| crystal | system | functional | remark | E_2 + E_2 − E_N (adsorbed clusters, N the total number of atoms) [eV] |
|---|---|---|---|---|
| a 4-atom Ta cluster on monolayer MoS2 | lowest form found, unreacted with the surface | r²SCAN+rVV10 | this method missed its lab check; a much lower form may have been missed; rests on an intact structure that is metastable against reacting with the surface | 6.33 |